Simulation summary

Within r²SCAN, an In atom (bonded to 6 O at 2.08 to 2.28 Å) in amorphous InGaZnO4 of low density (5.24 g/cm³) (defect-free, quenched sample 2) (remark: such values missed their lab check, which had only other elements; a learned potential made the glass) is found to have a ¹¹⁵In quadrupolar coupling constant C_Q of -158 MHz and an asymmetry parameter of the nuclear quadrupole interaction of 0.85.